DFT results

Crystal & Space group & Method & Result \\
\hline
Br6 Rb1 Sr1 V1 & P-31c & r²SCAN+U+rVV10 & electron DOS mass m$_{de}$ 3.5 m0; conduction-band effective DOS at 300 K 1.7e+20 per cm³; gap to the next-higher conduction band in the same spin channel 0.00 eV; energy distance to the bottom of the conduction band of opposite spin 1.26 eV; m$_{h}$ 15 m0; m$_{dh}$* 8.9 m0 \\
Ba1 In5 Rh1 & P4/mmm & r²SCAN & ε″ (interband, 3 eV) 11; ε″ (interband, 5 eV) 4.9 \\
Cs4CdSb2Cl12 & R-3m & r²SCAN+rVV10 shifted to the HSE06 gap & static index of refraction (electronic only) 1.90; high-frequency dielectric constant 3.61; 589 nm refractive index 1.97; long-wavelength refractive-index anisotropy 0.006; birefringence Δn at 589 nm 0.012; Abbe coefficient 16 \\
NaGaCl2F2 & Cmcm & r²SCAN & average Bader charge of Na 0.92 e; average Bader charge of Ga 1.89 e; average Bader charge of Cl -0.62 e; average Bader charge of F -0.78 e \\
Al4 Ir1 Pd2 Sr1 & R-3m & r²SCAN & ε″ (interband, 3 eV) 7.2; ε″ (interband, 5 eV) 7.8 \\
Fe2CoNi3 & Cmmm & r²SCAN & ε″ (interband, 3 eV) 18; ε″ (interband, 5 eV) 4.7 \\
CaCu2AgAs2 & P-3m1 & r²SCAN & optical reflectivity R at 450 nm 39 %; optical reflectivity R at 550 nm 35 %; optical reflectivity R at 633 nm 31 %; optical reflectivity R at 650 nm 31 % \\
Cr1 Fe4 Ir1 & F-43m & r²SCAN & second-order elastic constant C$_{11}$ 271 GPa; second-order elastic constant C$_{12}$ 130 GPa; second-order elastic constant C$_{44}$ 123 GPa \\